HSE06 hybrid DFT gives an O vacancy near the interface of Al2O3 on Al0.25Ga0.75N(0001) (0.8 Å into the amorphous Al2O3 from interface 1, the Ga face, (0001), of Al0.25Ga0.75N against Al2O3, at a site bonded to 2 Al + 1 Ga) (remark: one site in one model; shallow levels aren't counted; a nearby site is lower; a lower state of another sort isn't counted; a lower structure may be missing) a stable charge state at the VBM of Al0.25Ga0.75N of 2 e and a stable charge state at the CBM of Al0.25Ga0.75N of 0.00 e.
TASK gives a •N≡Ga2Al center near the Si3N4 interface with polar Al0.25Ga0.75N surfaces (1.1 Å deep in Al0.25Ga0.75N, interface 2, N-face (000-1) Al0.25Ga0.75N/Si3N4) (remark: one site in one model; shallow levels aren't counted) a stable charge state at the VBM of Al0.25Ga0.75N of 0.00 e and a stable charge state at the CBM of Al0.25Ga0.75N of -1 e.